When a neutral Cu-on-Ni antisite defect (site 2 of 4) in RhNi₄CuAl₆ (No. 38) (24-atom cell) is calculated with rVV10, the density of states within about 0.4 eV of the Fermi level is 0.372 states/eV per atom.
We ran r2SCAN meta-GGA on the neutral Ni vacancy (site 2 of 3) in YHf₂Ni₉ (No. 12) (36-atom cell) and found that its density of states within about 0.4 eV of the Fermi level is 0.904 states/eV per atom.
We ran r2SCAN meta-GGA on a neutral Cu-on-Ti antisite defect in TiFeCuAl (No. 216) (32-atom cell) and found that its density of states within about 0.4 eV of the Fermi level is 0.501 states/eV per atom, its spin polarisation near the Fermi level is -1.50 %, its net spin moment of the cell is 11.46 μB and its largest spin moment on one atom is 2.086 μB.
We ran vdW-DF2 on Sr₂Ag₄ZnAl₃ (No. 115) and found that its density of states within about 0.4 eV of the Fermi level is 0.548 states/eV per atom.
When the neutral Cu vacancy in CaMg₆Cu₆ (No. 191) (39-atom cell) is calculated with BEEF-vdW, the density of states within about 0.4 eV of the Fermi level is 0.408 states/eV per atom.
When ordered PuSe₀.₇₅S₀.₂₅ (No. 221) is calculated with r2SCAN meta-GGA, the density of states within about 0.4 eV of the Fermi level is 1.192 states/eV per atom, the spin polarisation near the Fermi level is 79.60 %, the shear modulus (Hill average) is 41.17 GPa, the Young's modulus (Hill average) is 101.5 GPa, the highest zone-centre vibration of the computed cell is 203.2 cm⁻¹ and the largest spin moment on one atom is 5.191 μB.
When the neutral Ca vacancy (13-fold site) in Ca₃Mg₄Ge₄ (No. 12) (33-atom cell) is calculated with MS0, the density of states within about 0.4 eV of the Fermi level is 0.183 states/eV per atom.
When a neutral Nb-on-vanadium antisite defect in NbVP (No. 157) (27-atom cell) is calculated with DFT (PBEsol), the density of states within about 0.4 eV of the Fermi level is 0.595 states/eV per atom.
We ran r2SCAN meta-GGA on Sr3Si5 (P31m) and found that its density of states within about 0.4 eV of the Fermi level is 0.291 states/eV per atom.
When La₃ZnIn₂ (No. 164) is calculated with r2SCAN+D3(BJ)+SOC, the density of states within about 0.4 eV of the Fermi level is 0.797 states/eV per atom.
We ran HISS on Sc₆MnGa₅ (No. 71) and found that its density of states within about 0.4 eV of the Fermi level is 0.273 states/eV per atom.
We ran HISS on the neutral Sc vacancy in YSc₂RhAl₃Si₂ (No. 38) (36-atom cell) and found that its density of states within about 0.4 eV of the Fermi level is 0.181 states/eV per atom.